Mg2InPN4 (Pmn21, orthorhombic) was studied in r2SCAN, where its strongest Raman line equals 567 cm-1, its strongest Raman line percent of area equals 28, its strongest Raman line efficiency equals 230 ×10⁻⁹ per cm per sr, its total Raman efficiency equals 820 ×10⁻⁹ per cm per sr and its mean electronic permittivity equals 4.69.
RbGeIO6 (P312, trigonal) was studied in r2SCAN, where its strongest Raman line equals 704 cm-1, its strongest Raman line percent of area equals 84, its strongest Raman line efficiency equals 360 ×10⁻⁹ per cm per sr, its total Raman efficiency equals 440 ×10⁻⁹ per cm per sr and its mean electronic permittivity equals 2.87.
Ga2Se3 (I41md, tetragonal) was studied in r2SCAN+rVV10 and r2SCAN, where its strongest Raman line equals 186 cm-1, its strongest Raman line percent of area equals 62, its strongest Raman line efficiency equals 1800 ×10⁻⁹ per cm per sr, its total Raman efficiency equals 2900 ×10⁻⁹ per cm per sr and its mean electronic permittivity equals 5.59. Experimentally, Ga2Se3 (phase not stated) has an electronic permittivity of 8.9.
Mg(HSeO3)2 (P21/c, monoclinic) was studied in r2SCAN, where its strongest Raman line equals 871 cm-1, its strongest Raman line percent of area equals 20, its strongest Raman line efficiency equals 190 ×10⁻⁹ per cm per sr, its total Raman efficiency equals 970 ×10⁻⁹ per cm per sr and its mean electronic permittivity equals 2.92.
Within r2SCAN+rVV10 and r2SCAN, CsDySiS4 (P212121, orthorhombic) is found to have a strongest Raman line of 407 cm-1, a strongest Raman line percent of area of 38, a strongest Raman line efficiency of 330 ×10⁻⁹ per cm per sr, a total Raman efficiency of 870 ×10⁻⁹ per cm per sr and a mean electronic permittivity of 4.33.
CdGeN2 (I-42d) was studied in r2SCAN, where its strongest Raman line equals 571 cm-1, its strongest Raman line percent of area equals 75, its strongest Raman line efficiency equals 290 ×10⁻⁹ per cm per sr, its total Raman efficiency equals 390 ×10⁻⁹ per cm per sr and its mean electronic permittivity equals 6.28.
BaSn2O3 (C2, monoclinic) was studied in r2SCAN, where its strongest Raman line equals 50 cm-1, its strongest Raman line percent of area equals 24, its strongest Raman line efficiency equals 1000 ×10⁻⁹ per cm per sr, its total Raman efficiency equals 4100 ×10⁻⁹ per cm per sr and its mean electronic permittivity equals 4.98.
Within r2SCAN, Sr3LaNb3O12 (R3) is found to have a strongest Raman line of 779 cm-1, a strongest Raman line percent of area of 27, a strongest Raman line efficiency of 340 ×10⁻⁹ per cm per sr, a total Raman efficiency of 1200 ×10⁻⁹ per cm per sr and a mean electronic permittivity of 4.52.